First-principles data

Calculations on U9B2N9 in P3m1 with r2SCAN meta-GGA yield a mass per unit volume of 13.43 g/cc, a decomposition energy (negative if stable) of 124 meV per atom, a cohesive energy Ec of 6.54 eV per atom and a total density of states (TDOS) at EF of 0.93 per eV per atom.
Calculations on YRuAl3 in Pm-3m with r2SCAN meta-GGA yield a mass per unit volume of 5.12 g/cc, a decomposition energy (negative if stable) of 67 meV per atom, a cohesive energy Ec of 4.88 eV per atom and a total density of states (TDOS) at EF of 0.35 per eV per atom.
With GGA-PBE, we obtain for LaTiGe in I4/mmm a mass per unit volume of 6.02 g/cc, a decomposition energy (negative if stable) of 37 meV per atom, a cohesive energy Ec of 5.02 eV per atom and a total density of states (TDOS) at EF of 0.97 per eV per atom.
Calculations on Ag2S4O13 in C2 with r2SCAN+rVV10 yield a mass per unit volume of 3.35 g/cc, a decomposition energy (negative if stable) of 43 meV per atom and a cohesive energy Ec of 4.03 eV per atom.
With vdW-DF-cx, we obtain for BaPb2I6 in P-62m a mass per unit volume of 6.52 g/cc.
Calculations on NaLiMgSi in F-43m with r2SCAN meta-GGA yield a mass per unit volume of 1.89 g/cc, a decomposition energy (negative if stable) of 45 meV per atom and a cohesive energy Ec of 2.40 eV per atom.
With r2SCAN meta-GGA, we obtain for NaSi2As2 in C2/m a mass per unit volume of 3.24 g/cc and a cohesive energy Ec of 3.53 eV per atom.
With r2SCAN meta-GGA, we obtain for CrB-type HfAl in Cmcm a mass per unit volume of 9.09 g/cc, a decomposition energy (negative if stable) of 12 meV per atom, a cohesive energy Ec of 5.43 eV per atom and a total density of states (TDOS) at EF of 0.51 per eV per atom. In experiments on it, the density is 9.042 g/cm³ (X-ray).